First-principles data

A15 Nb3Ir, Nb-site Re (Re_{Nb}), 1 out of 24 by r2SCAN-L (remark: doubtful: it includes the strain energy of another functional's geometry) → substitution energy 0.5 eV
Hf3 S5 Te1 in P3m1, No. 156, Te-site Bi (Bi_{Te}), 1 out of 4 by OFR2 (remark: doubtful: it includes the strain energy of another functional's geometry) → substitution energy 1.3 eV
Bi6 Ca1 La1 in P4/mmm, No. 123, Bi-site Si (Si_{Bi}) (next to 8 Bi and 4 Ca), 1 out of 24 by TM (remark: doubtful: it includes the strain energy of another functional's geometry) → substitution energy 1.1 eV
Mg1 Ni1 O2 in Pmmm, No. 47, O-site Cl (Cl_{O}) (next to 4 Mg and 2 Ni), 1 out of 24 by r²SCAN → substitution energy 5.2 eV
Ag2CdSiS4 in Pmn21, Nb substituting for Cd, 1 in 4 by BEEF-vdW (remark: doubtful: it includes the strain energy of another functional's geometry) → substitution energy 1.8 eV
RbIn5S8 in C2/m, Cl substituting for S (site 4 of 4), 1 in 16 by r2SCAN+SOC (remark: doubtful: it includes the strain energy of another functional's geometry) → substitution energy 0.1 eV
Zr2TiSnTe8 in P2/m, Se substituting for Te (next to 1 Sn, 1 Ti and 1 Zr), 1 in 16 by PET-OMat-S (machine-learned potential) (remark: doubtful: it includes the strain energy of another functional's geometry) → substitution energy -0.5 eV
wakefieldite (yttrium orthovanadate), Y-site Na (Na_{Y}), 1 out of 6 by PBEsol → substitution energy 10.1 eV
As2 Cu1 Y2 in P63/mmc, No. 194, Y-site La (La_{Y}), 1 out of 12 by PBEsol → substitution energy 0.2 eV
MgTi2C in R-3m, Si substituting for C, 1 in 7 by BLYP (remark: doubtful: it includes the strain energy of another functional's geometry) → substitution energy 2.8 eV
ordered ZnS0.375Se0.25Te0.375 in Pm, No. 6, Se-site P (P_{Se}) (site 2 of 2), 1 out of 4 by HSE06 (remark: doubtful: it includes the strain energy of another functional's geometry) → substitution energy 2.2 eV
Ba1 In4 Zn1 in P21/m, No. 11, Ba-site Eu (Eu_{Ba}), 1 out of 4 by HSE06 → substitution energy 0.1 eV
As7 Ga6 In1 in I-4m2, No. 119, As-site Sb (Sb_{As}) (site 4 of 4), 1 out of 35 by PET-MAD-S 1.6 (machine-learned potential) → substitution energy 0.6 eV
Ta5NbAs3P3 in P3m1, C substituting for P (site 1 of 3), 1 in 9 by PET-MAD-S 1.6 (machine-learned potential) → substitution energy 1.9 eV
Ca2 N4 Sr1 W1 in Pmn21, No. 31, Sr-site K (K_{Sr}), 1 out of 4 by r2SCAN+D3(BJ) (remark: doubtful: it includes the strain energy of another functional's geometry) → substitution energy 3.5 eV
Si1 Sr1 Zn1 in P63/mmc, No. 194, Si-site Ga (Ga_{Si}), 1 out of 8 by PET-OMat-S (machine-learned potential) → substitution energy 0.4 eV